First-principles data

At the r2SCAN meta-GGA level, an O atom (bonded to 1 In, 2 Ga and 1 Zn; 3.81 Å from the defect) at an O vacancy holding one H (charge +1; as H on metal; the missing O was bonded to 2 Ga and 2 Zn; nearest metals Zn at 1.6 Å, Zn at 2.2 Å, Ga at 2.3 Å, Ga at 2.6 Å and Ga at 3.5 Å) in amorphous InGaZnO4 (cooled at 3 K/ps) (remark: such values missed their lab check; a learned potential made the glass) shows a quadrupole coupling C_Q of ¹⁷O of -3.17 MHz and a field-gradient asymmetry η of 0.73. At the LAK on r2SCAN geometries level, an O atom (bonded to 1 In, 1 Ga and 1 Zn; 3.34 Å from the defect) at an O vacancy (charge 0; the missing O was bonded to 3 In and 1 Ga; nearest metals In at 1.3 Å, Ga at 2.0 Å, In at 2.4 Å, In at 2.5 Å and Zn at 3.1 Å) in non-crystalline In–Ga–Zn oxide with [In]:[Ga]:[Zn] = 1:2:1 (remark: such values missed their lab check; a learned potential made the glass) shows a quadrupole coupling C_Q of ¹⁷O of 5.03 MHz. According to HSE06 on r2SCAN geometries, an O atom (bonded to 1 In and 2 Ga; 3.75 Å from the defect) at an O vacancy holding one H (charge -1; as H on metal; the missing O was bonded to 4 In; nearest metals In at 2.1 Å, In at 2.3 Å, In at 2.3 Å, In at 2.6 Å and Ga at 3.1 Å) in a-InGaO (In:Ga = 1:1) (remark: such values missed their lab check; a learned potential made the glass; it may ionize in a larger cell; metals trap two of the electrons, and in HSE06 such forms are almost never as stable as charge +1) has a quadrupole coupling C_Q of ¹⁷O of 5.37 MHz. According to HSE06 on r2SCAN geometries, an O atom (bonded to 1 In, 2 Ga and 1 Zn; to 2 Ga and 1 Zn without the defect; 3.64 Å from the defect) at an O vacancy (charge +2; the missing O was bonded to 1 In and 2 Ga; nearest metals Ga at 2.3 Å, In at 2.3 Å, Ga at 2.8 Å, Ga at 3.2 Å and Ga at 3.2 Å) in non-crystalline In–Ga–Zn oxide with [In]:[Ga]:[Zn] = 1:3:2 (remark: such values missed their lab check; a learned potential made the glass) has a quadrupole coupling C_Q of ¹⁷O of 3.93 MHz. According to HSE06 on r2SCAN geometries, an O atom (bonded to 1 In and 3 Zn; 1.97 Å from the defect) at interstitial H (charge -1; as a hydroxyl; nearest metals Ga at 2.3 Å, In at 2.4 Å, Zn at 2.7 Å, In at 2.7 Å and Zn at 2.8 Å) in non-crystalline In–Ga–Zn oxide with [In]:[Ga]:[Zn] = 2:1:2 (remark: such values missed their lab check; a learned potential made the glass; it may ionize in a larger cell; metals trap two of the electrons, and in HSE06 such forms are almost never as stable as charge +1) has a quadrupole coupling C_Q of ¹⁷O of 2.89 MHz. According to LAK on r2SCAN geometries, an O atom (bonded to 2 In and 1 Ga; 3.54 Å from the defect) at interstitial H (charge -1; as a hydroxyl; nearest metals Ga at 2.4 Å, In at 2.7 Å, In at 2.8 Å, Zn at 3.0 Å and In at 3.0 Å) in non-crystalline In–Ga–Zn oxide with [In]:[Ga]:[Zn] = 1:1:2 (remark: such values missed their lab check; a learned potential made the glass; it may ionize in a larger cell; metals trap two of the electrons, and in HSE06 such forms are almost never as stable as charge +1; includes a lasting rearrangement of the glass) has a quadrupole coupling C_Q of ¹⁷O of 3.46 MHz. At the HSE06 on r2SCAN geometries level, an O atom (bonded to 1 In and 3 Zn; 2.73 Å from the defect) at interstitial H (charge -1; as H on metal; nearest metals Zn at 1.6 Å, In at 2.3 Å, In at 2.5 Å, Zn at 2.8 Å and In at 3.1 Å) in amorphous In-Zn oxide (In:Zn = 1:2) (remark: such values missed their lab check; a learned potential made the glass; the structure isn't a minimum in HSE06; usually not the lowest form at this charge; includes a lasting rearrangement of the glass; the sign means little, as η is near 1) shows a quadrupole coupling C_Q of ¹⁷O of 2.07 MHz. According to r2SCAN meta-GGA, an O atom (bonded to 2 In and 1 Zn; to 3 In and 1 Zn without the defect; 3.50 Å from the defect) at interstitial H (charge -1; as H on metal; nearest metals Zn at 1.7 Å, In at 1.7 Å, Zn at 2.5 Å, In at 3.1 Å and In at 3.3 Å) in non-crystalline In–Ga–Zn oxide with [In]:[Ga]:[Zn] = 5:1:3 (remark: such values missed their lab check; a learned potential made the glass; usually not the lowest form at this charge) has a quadrupole coupling C_Q of ¹⁷O of 4.37 MHz and a field-gradient asymmetry η of 0.48. According to r2SCAN meta-GGA, an O atom (neighbours Ga at 1.90 Å (which has 4 O), Ga at 1.93 Å (4 O), Ga at 1.98 Å (4 O); 3.88 Å from the defect) at an O vacancy (charge +2; the missing O was bonded to 3 Ga; nearest metals Ga at 2.0 Å, Ga at 2.1 Å, Ga at 2.5 Å, In at 3.0 Å and Ga at 3.3 Å) in a-InGaO (In:Ga = 1:5) (remark: such values missed their lab check; a learned potential made the glass) has a quadrupole coupling C_Q of ¹⁷O of 2.90 MHz and a field-gradient asymmetry η of 0.65. According to LAK on r2SCAN geometries, an O atom (bonded to 2 In and 1 Zn; 2.81 Å from the defect) at interstitial H (charge -1; as H on metal; nearest metals Zn at 1.7 Å, In at 1.9 Å, Zn at 2.5 Å, Zn at 3.2 Å and In at 3.3 Å) in a-InZnO (In:Zn = 1:1) (remark: such values missed their lab check; a learned potential made the glass; usually not the lowest form at this charge) has a quadrupole coupling C_Q of ¹⁷O of 4.51 MHz.